Calculated properties

According to r2SCAN meta-GGA, an Rh atom inserted into amorphous Ru₄₆W₂₈N₂₆ (relaxed from the largest voids, mean over sites) (remark: this method missed its lab check; a learned potential made the glass; the glass settled further at some sites; an estimate, as the glass settled further at some sites; single hops understate the barrier to diffusion) has a saddle-point energy of the lowest-barrier hop relative to bulk Rh of 1.77 eV. According to PBEsol on r2SCAN geometries, an Ge atom inserted into amorphous Zr₄₁Si₁₁N₄₈ (relaxed from the largest voids, mean over sites) (remark: the same calculation in r2SCAN missed its lab check; a learned potential made the glass; an estimate, as the glass settled further at some sites; single hops understate the barrier to diffusion) has a saddle-point energy of the lowest-barrier hop relative to bulk Ge of 1.12 eV.